DFT results

formula & space group & theory & formation energy [eV per atom] \\
\hline
Pd$_8$Cu$_2$Al & C2/m & r2SCAN & -0.28 \\
La$_3$Co$_4$ & Immm & r2SCAN & 0.03 \\
CrRh12Zn3 & P4/mmm & r2SCAN & -0.14 \\
NbPtTe$_5$ & Cmcm & r2SCAN+rVV10 & -0.44 \\
AgIBr4 & C2/c & r2SCAN+rVV10 & -0.16 \\
CsSrScBr6 & P-31c & r2SCAN+rVV10 & -2.11 \\
Nb$_{14}$MoRh & P4/mmm & r2SCAN & -0.10 \\
Mn3SBr7 & P3 & r2SCAN+U+rVV10 & -0.86 \\